Calculated properties

* NbSbO5 (Cmcm): HSE06 κ$_L$ along the highest-κ$_L$ direction (BTE, HSE06, 300 K) 33.05 W m-1 K-1